Calculated properties

Ba2LaRuO6 (P-1, #2), Sr_Ba, 1/6 substitution by OFR2 (remark: not the ground state) → M_tot per cell 9 μB, largest on-site spin moment 1.982 μB
baddeleyite (zirconium(IV) oxide), Ru_Zr, 25% Ru-doped by rev-vdW-DF2 → M_tot per cell 2 μB, largest on-site spin moment 1.411 μB
Hg2Zn4S5Se (P3m1), neutral Hg vacancy (site 2 of 2), 36-atom cell by rev-vdW-DF2 (remark: doubtful: the moment doesn't fit the electron count, so bands are partly filled on this k-mesh) → M_tot per cell 0.751 μB, largest on-site spin moment 0.092 μB
KAl2NbO6 (C2/c, #15), V_Nb^0, supercell size: 40 atoms by RS-DDH → M_tot per cell 5 μB, largest on-site spin moment 0.914 μB
SrWF5 (C2/c), Mo substituting for W, 1 in 4 by r2SCAN meta-GGA (remark: doubtful) → M_tot per cell 12 μB, largest on-site spin moment 1.945 μB
P2WO8, Si_P in a sheet, 1/6 substitution by HSE06 hybrid DFT → M_tot per cell 1 μB
KCdSbCl6 (P312, #149), Sb_i^0, supercell size: 27 atoms by r2SCAN meta-GGA → M_tot per cell 1 μB, largest on-site spin moment 0.254 μB
RbLi2F3 (I4/mmm, #139), V_Li^0, supercell size: 30 atoms by DFT (PBEsol) → M_tot per cell 1 μB, largest on-site spin moment 0.112 μB